| Formula | Symmetry | Case | Theory | Formation energy [eV per atom] |
|---|---|---|---|---|
| PdBrF | P3m1 | - | rev-vdW-DF2 | -0.77 |
| potassium magnesium oxide (K2Mg2O3) | P2_1/c | - | r²SCAN+rVV10 | -2.23 |
| SrV2H6 | P6/mmm | - | DFT (r2SCAN) | -0.36 |
| calcium lead oxide (CaPbO3) | Pna2_1 | non-spin-polarized | DFT (r2SCAN) | -1.95 |
| CdZnV4O12 | P-1 | - | DFT (r2SCAN) | -2.31 |
| uranium cobalt nickel boride (UCoNi2B2) | Cmmm | - | DFT (r2SCAN) | -0.33 |
| Li3AuN4 | P-3m1 | - | DFT-PBE | -0.27 |
| silver zinc gallium selenide (AgZn2GaSe4) | I-42m | - | DFT (r2SCAN) | -0.69 |
| TaHS | R-3m | - | DFT (r2SCAN) | -0.68 |
| Cu4TiTe4 | I-42m | - | DFT (r2SCAN) | -0.35 |
| barium germanide (BaGe3) | I4/mmm | - | DFT (r2SCAN) | -0.33 |
| LiCrTeSe | R3m | - | r²SCAN+rVV10 | -0.90 |
| lithium copper phosphide (Li3Cu3P2) | R3m | - | DFT-PBE | -0.36 |
| TlAsTe2 | R-3m | - | HSE06+D3 | -0.11 |
| LaGeH | Cmcm | - | DFT (r2SCAN) | -0.89 |
| Hf2Re3Co intermetallic | R-3m | - | DFT (r2SCAN) | -0.38 |